{"formula": "ordered Sn0.25Ge0.125Si0.625", "sg": "P3m1, No. 156", "xc": "LDA", "formation energy [eV per atom]": 0.13}
{"formula": "Nb2TiC2", "sg": "R-3m, No. 166", "xc": "vdW-DF-cx", "formation energy [eV per atom]": -0.76}
{"formula": "Al4Ru5Nb", "sg": "P4/mmm, No. 123", "xc": "PBEsol", "formation energy [eV per atom]": -0.60}
{"formula": "As4S5", "sg": "P21, No. 4", "xc": "optB86b-vdW", "remark": "doubtful: it includes the strain energy of another functional's geometry", "formation energy [eV per atom]": -0.16}